Computed values

## tetragonal P42/nmc Hf0.5Zr0.5O2 with Sr substituting 6.25% of the cation sites and charge-compensating vacancies on 3.12% of the O sites, ε_xx = ε_yy = +2% referred to the polar phase's (001) plane, this phase's own lowest-energy orientation, one SQS realization, Hf15Zr15Sr2O62
r²SCAN+rVV10 results
remark: not checked against measurements; the tetragonal cell is distorted, and is tetragonal only on average
smallest pseudocubic lattice constant: 5.053 Å
second-longest pseudocubic lattice parameter: 5.146 Å
length of the longest pseudocubic cell edge: 5.380 Å

## CH3(ads) on CO-precovered Ir(111) with a CO areal density of 7.8 × 10^14 cm⁻², surface cell area 1.03 nm²
r²SCAN+rVV10//rev-vdW-DF2 results
remark: the same calculation in rev-vdW-DF2 missed its lab check on clean surfaces; the layer rearranges into a higher form than its reference, and a lower one may exist
ΔE_ads (negative for stable adsorption): -1.76 eV
ΔΔE_ads vs. clean surface (positive = weaker binding): 0.40 eV

## Si2N2O (Cmc21), C substitutional on N neighboring a P substitutional on Si (C(N)–P(Si)), spin-1/2 center with charge +1 and roughly C1 symmetry
DD-PBE0 on HSE06 geometries results
total spin population on the C atoms: 0.80 electrons
total spin population on the N atoms: 0.09 electrons
total spin population on the O atoms: 0.07 electrons
total spin population on the P atoms: 0.02 electrons
total spin population on the Si atoms: 0.02 electrons

## amorphous Ga-Zn oxide (Ga:Zn = 5:1), O atom (bonded to 3 Ga; 3.16 Å from the defect) at an O vacancy holding one H (charge -1; as H on metal; the missing O was bonded to 2 Ga and 1 Zn; nearest metals Ga at 1.6 Å, Ga at 1.6 Å, Zn at 2.3 Å, Ga at 2.9 Å and Ga at 3.1 Å)
DFT-r2SCAN results
remark: not checked against measurements; a learned potential made the glass; metals trap two of the electrons; without the cell's charged background, about 0.2 eV higher per unit of positive charge; with the core hole its sign may differ
O 1s BE shift (initial state only) vs. mean O BE of the defect-free film: -0.88 eV
O 1s binding energy shift in the initial-state approximation, relative to the same atom without the defect: -0.57 eV

## RhSi (Pnma), Mo migration by the vacancy mechanism, on Rh's site, paired with a vacancy of Rh, axes b < a < c
PBEsol on r²SCAN geometries results
remark: not checked against measurements; an upper bound; activation energies built on it missed their lab check
migration energy along [010]: 2.78 eV
upper bound on the migration barrier within the (001) plane: 2.97 eV
upper bound on the 3D migration barrier: 3.65 eV
maximum saddle-point energy of the dopant-moving jumps, with the lowest dopant–vacancy pair as zero: 2.95 eV

## O diffusion in bulk hcp Ti
DFT-r2SCAN results
remark: this method missed its lab check
activation energy for interstitial O migration: 2.26 eV

## In at an Zr site in a-Ru50Zr50, mean across local environments, one per site
PBEsol on r²SCAN geometries results
remark: the same calculation in r2SCAN missed its lab check; a learned potential made the glass; only 1 site gave a value; sites were chosen for an easy hop of the host's atom
difference in vacancy-mediated diffusion activation energy from Zr self-diffusion, taken as barrier difference less vacancy binding energy: -0.10 eV

## amorphous SiO2 with 4.1×10¹⁴ OH/cm², reaction O-H* + O-SiMe2Cl* → (O)2SiMe2* + HCl (later ligand exchange; following O-H* + SiMe2Cl2 → O-SiMe2Cl* + HCl; the grafted Si is bonded to one O of the surface), 1.45 nm² surface cell
transition-state theory on HSE06-D3(BJ)//r²SCAN+rVV10 results
remark: r2SCAN+rVV10 missed its lab check on barriers; one patch of a glass that a learned potential made
log10 of the rate coefficient for crossing the barrier, in s⁻¹, at 100 °C: -6.8
log10 of the rate coefficient for crossing the barrier, in s⁻¹, at 200 °C: -2.9
log10 of the rate coefficient for crossing the barrier, in s⁻¹, at 300 °C: -0.4
log10 of the rate coefficient for crossing the barrier, in s⁻¹, at 400 °C: 1.4

## initially bare Si(100), with buckled dimers (p(2×2)), after adsorbing 1.7 S per nm², reaction H2S(g) → S(surface) + H2(g), 1.18 nm² cell
HSE06//r²SCAN+rVV10 results
remark: r2SCAN+rVV10 missed its lab check on metals
avg. reaction energy, zero to current coverage: -1.50 eV

## H2O2-induced Si–Ge bond oxidation with F⁻ participation in aqueous medium for a cluster mimicking SiGe (Si(OH)3-GeH3), 3 more explicit waters, c(etchant) = 1 mol/L, etchant preassembled, oxidation in multiple steps
r²SCAN-D4/SMD//B3LYP-D4 results
remark: this method missed its lab check
ΔG(separated reactants → product complex) at 25 °C: -469.7 kJ/mol

## protonolysis reaction ScBr3 + (CH3)2NNH2 → Sc(CH3N(CH3)NH)Br2 + HBr in the gas phase
r²SCAN-D4//ωB97X-D3(BJ) results
remark: the same calculation in ωB97M-V missed its lab check on transition metals' reaction enthalpies
molar reaction enthalpy Δ_rH at T = 298 K: 10.9 kJ/mol

## an O vacancy with added N near the interface of amorphous SiO2 on amorphous InGaZnO4, 2.2 Å into the amorphous InGaZnO4 from interface 1
TASK results
remark: one site in one model; shallow levels aren't counted; the passivant doesn't stay bonded at the defect; a nearby site is lower; a lower state of another sort isn't counted; includes a wider rearrangement of the stack; a more oxidized form may be more stable
energetically favored charge state with the Fermi level at the top of the valence band of amorphous InGaZnO4: 5 e

## cadmium telluride CdTe (F-43m), [110] compression with full transverse and shear relaxation
RPBE results
remark: past the first instability in r2SCAN
compressive Cauchy stress at a compressive strain of 12%: 5.12 GPa
compressive Cauchy stress at a compressive strain of 14%: 6.21 GPa
compressive Cauchy stress at a compressive strain of 16%: 7.46 GPa
compressive Cauchy stress at a compressive strain of 18%: 8.65 GPa
compressive Cauchy stress at a compressive strain of 20%: 9.97 GPa
compressive Cauchy stress at a compressive strain of 22%: 10.6 GPa

## Si-Si bond oxidation in an aqueous medium with HO2⁻ as the oxidant (silicon represented by a Si(SiH3)(OH)2-SiH3 cluster), multistep oxidation in 1 M etchant with 6 extra explicit solvent waters
ωB97M-V/C-PCM//B3LYP-D4 results
remark: this method missed its lab check; the change with temperature is unreliable
log₁₀(k_TST/s⁻¹) per bond (80 °C, [etchant] = 1 M): 7.3

## diffusion of the pair of substitutional Ni and a vacancy on Ru sites along the Σ3 (111)[1-10] symmetric tilt grain boundary in CsCl-type RuAl
DFT-r2SCAN results
remark: not checked against measurements
migration barrier along [1-10]: 2.35 eV
migration barrier along [11-2]: 2.35 eV
lowest-direction migration energy relative to bulk: 0.19 eV
migration barrier in the easiest direction minus the bulk's, plus the segregation energy: -0.59 eV

## the aqueous cleavage of the Ge-Ge bond of Ge(OH)2-Ge on an edge of a ten-atom cage cut from germanium and capped with H, as on a (100) face (a cluster model of germanium) by OH⁻, 3 further explicit waters, etchant at 1 mol/L, associative path
ωB97M-V/SMD//B3LYP-D4 results
remark: this method missed its lab check
relative electronic energy of the pre-reactive complex (separated reactants set to zero): -65.3 kJ/mol
TS1 electronic energy relative to the free reactants (Ge-O bond forms): -35.2 kJ/mol
ΔE_elec of the first intermediate (adduct) vs. separated reactants: -56.5 kJ/mol
electronic energy change from the separated reactants to the second transition state, in which the Ge–Ge bond is cleaved: -22.5 kJ/mol
electronic energy of the second intermediate (bond cleaved, new group on the central atom) relative to the separated reactants: -42.7 kJ/mol
TS3 electronic energy (H transfer, vs. free reactants): 14.5 kJ/mol